Calculated properties

Within DSH, LaNaSe2 in R-3m is found to have a theoretical band gap of 3.4 eV.
F3Li3MoO3 in R3 was studied in DFT-r2SCAN (remark: without LO-TO splitting), where its highest zone-center phonon frequency equals 937 cm⁻¹.
Within DFT-PBEsol, Mo5Sc in C2/m (under biaxial strain of -1.5% in the (001) plane) (remark: without LO-TO splitting) is found to have a highest zone-center phonon frequency of 305 cm⁻¹.
Be2Bi3SbSi2 in C2 was studied in PBEsol+D3(BJ), where its volume equals 25 Å³ per atom.